* MgZnO2 (Cm): BLYP electron effective mass 0.27 electron masses
* orthorhombic La2TiO5: DFT-PBEsol hole mass (harmonic mean over directions) 2.117 m_e
* Bi2S3, atomically thin sheet: SCAN ionization energy 6.68 eV
* Mn6GaSn (P-6m2), FM spin arrangement: vdW-DF magnetic moment 1.11 μB per atom
* full-Heusler NbFe2Al (Fm-3m), -1.5% (001) biaxial strain: DFT-PBE (remark: without LO-TO splitting) highest zone-center phonon 351 cm⁻¹
* Cs2AuSbI6 (P4/mmm): MACE-MPA-0 (machine-learned potential) formation energy -0.91 eV per atom
* CuGaSSe (Cc), under an applied pressure of 4 GPa: PET-OMat-S (machine-learned potential) volume 19.7 Å³ per atom
* Te (Pm-3m), initial symmetry R-3m: PBE+D3(BJ) density of states within about 0.4 eV of the Fermi level 0.567 states/eV per atom, energy relative to the Pm-3m structure 0.00 meV/atom
* HfZrN2 (C2/m), shear strain of +2.4% between the [100] and [010] directions: DFT-PBEsol density of states within about 0.2 eV of the Fermi level 0.248 states/eV per atom, energy relative to the unstrained cell 3.009 meV/atom, shear stress 3.478 GPa
* MoFeCo2P2 (P-62m): DFT-PBE lattice constant a 5.769 Å, lattice constant c 7.220 Å, density 7.940 g/cm³, mean distance to the nearest neighbour 2.247 Å, shortest distance from P to its first shell of neighbours 2.179 Å, longest distance from P to its first shell of neighbours 2.587 Å
* 1T-HfS2 (P-3m1), (0001) biaxial strain, ε∥ = +2%, ε⊥ = 0: DFT (LDA) energy relative to the unstrained cell 8.292 meV/atom, mean in-plane stress, positive in tension 3.335 GPa
* SiO2 (Pna21): BKS (force field) (remark: doubtful: it relaxed to a cell whose proportions differ from the given one's by over 8%) lowest optical phonon at the zone centre (negative if imaginary) -56.79 cm⁻¹
* PTeAsSe2, sheet, +6% uniaxial strain in its plane, at right angles to a shortest lattice vector: PW91 (remark: doubtful) electron affinity 4.43 eV
* NaF (Fm-3m), at the lattice parameters of AgF: PBE+D3 calculated smallest direct gap 5.235 eV; vs measured: unstrained NaF (NaCl structure, Fm-3m): band gap 11.6 eV
* AgCrF5 (P21/c): DFT-r2SCAN largest spin moment on one atom 2.710 μB
* Ba2ZrTiO6 (P4/mmm): DFT-PBEsol electron effective mass 0.59 electron masses